Computed values

At the r2SCAN+SOC level, the AgAl<sub>3</sub>(110) surface (space group No. 129) (6.1 Å film) (remark: doubtful: it includes the strain energy of another functional's geometry) shows a surface energy per unit area of 1.06 J/m^2.
At the DFT-r2SCAN level, Si substituting for C in Ti3TaC (space group C2/m) (1 in 6) shows a lattice constant a of 9.808 Å, a unit-cell parameter b of 4.385 Å, a unit-cell parameter c of 7.954 Å, a mean dopant-site bond length (CN = 6) of 2.392 Å and a relative change in mean atomic volume of 2.689 %.
According to DFT-r2SCAN, Ta<sub>3</sub>WMo<sub>8</sub> (space group No. 71) has a DOS near E<sub>F</sub> (about ±0.4 eV) of 0.447 states/eV per atom.
At the DFT-r2SCAN level, a Zn<sub>Au</sub> center in BaAuGe (space group No. 194) (1 in 8) shows a DOS near E<sub>F</sub> (about ±0.4 eV) of 0.666 states/eV per atom.
At the DFT-HSE06 level, a H<sub>O</sub> center (site 4 of 5) in monoclinic La<sub>2</sub>SiO<sub>5</sub> (1 in 40) shows a lattice constant a of 9.325 Å, a unit-cell parameter b of 7.564 Å, a unit-cell parameter c of 7.008 Å, an average distance from the impurity site to its closest neighbour of 1.526 Å and a relative change in mean atomic volume of -0.559 %.
According to HISS, the (100) surface of MnFeSn4 (space group I422) (6.5 Å film) (remark: doubtful: it includes the strain energy of another functional's geometry) has a surface energy per unit area of 0.93 J/m^2.
At the r2SCAN+D3(BJ) level, a neutral Mg<sub>Ge</sub> center in MgGeP<sub>2</sub>O<sub>8</sub> (space group No. 12) (48-atom cell, from the pure elements) shows a formation enthalpy of 0.62 eV.
According to DFT (LDA), the NbPd<sub>2</sub>(100) surface (space group No. 139) (10.0 Å film) has an E<sub>vac</sub> − E<sub>F</sub> of 4.70 eV.
At the HSEsol level, the (100) surface of Sr2In2O5 (space group C2/m) (4.8 Å film) shows a calculated band-gap energy of 2.31 eV.
At the DFT-PBEsol level, MgCdZnTe<sub>3</sub> (space group No. 8) (remark: without LO-TO splitting) shows a highest optical phonon frequency at Γ of 254 cm^-1.
At the DFT-r2SCAN level, V<sub>6</sub>Zn<sub>2</sub>N (space group No. 123) shows a lattice constant a of 4.001 Å, a unit-cell parameter c of 6.989 Å, a ρ of 6.686 g/cm³, a nearest-neighbor distance averaged over all atoms of 2.248 Å and an average distance d<sub>avg</sub> from Zn to the 12 nearest atoms of 2.716 Å.
According to vdW-DF3-opt1, a neutral Te<sub>Y</sub> center (11-fold site) in Y<sub>6</sub>AlTe<sub>2</sub> (space group No. 189) (27-atom cell, from the pure elements) (remark: doubtful: it includes the strain energy of another functional's geometry) has a formation enthalpy of -1.53 eV.
According to DFT-r2SCAN, Ca2LaAlN (space group P4/mmm) has a DOS near E<sub>F</sub> (about ±0.4 eV) of 0.739 states/eV per atom.
According to DFT-r2SCAN, Ta substituting for Ti (site 1 of 3) in Ti5C3Si2 (space group R-3m) (1 in 20) has a ΔE<sub>sub</sub> of 0.23 eV.
At the MGGAC level, SnNb<sub>2</sub>MoS<sub>8</sub> (space group No. 156) (remark: doubtful: a missing or small moment may come from starting with too little spin, or none) shows a DOS near E<sub>F</sub> (about ±0.4 eV) of 0.388 states/eV per atom and a largest local spin magnetic moment μ<sub>spin</sub> of 0.004 μ_B.
At the SOGGA level, a N<sub>C</sub> center in LaRu<sub>2</sub>Zn<sub>2</sub>C (space group No. 123) (1 in 4) (remark: doubtful: it includes the strain energy of another functional's geometry) shows a ΔE<sub>sub</sub> of -0.78 eV.
According to TASK, ZrSnO4 (space group I-4m2) has a calculated band-gap energy of 5.08 eV.
According to SG4, the (010) surface of MgSnZn2O4 (space group Cm) (6.7 Å film) (remark: doubtful: it includes the strain energy of another functional's geometry) has a surface energy per unit area of 0.49 J/m^2.
At the r2SCAN+D3(BJ)-ATM level, a Zr<sub>Ga</sub> center (4-fold site) in beta-Ga<sub>2</sub>O<sub>3</sub> (space group No. 12) (1 in 12) shows a ΔE<sub>sub</sub> of -1.25 eV.
At the DFT (LDA) level, the RuCoCu<sub>2</sub>(110) surface (space group No. 123) (8.8 Å film) shows an E<sub>vac</sub> − E<sub>F</sub> of 5.02 eV.
At the PET-OMat-S (machine-learned potential) level, Pt<sub>2</sub>NiAg (space group No. 166) shows a lowest zone-center optical phonon frequency (negative if imaginary) of 50.45 cm^-1.
At the DFT-PBEsol level, a N<sub>C</sub> center in LaMo<sub>2</sub>Si<sub>2</sub>C (space group No. 123) (12.5% N) shows a DOS near E<sub>F</sub> (about ±0.4 eV) of 0.520 states/eV per atom.
According to SevenNet-0 (machine-learned potential), TlSbTeO<sub>6</sub> (space group No. 149) has an E<sub>form</sub> of -1.20 eV atom⁻¹.
At the r2SCAN+D4 level, La5GaSe4 (space group I4/m) (remark: doubtful: it includes the strain energy of another functional's geometry) shows an E<sub>form</sub> of -1.98 eV atom⁻¹.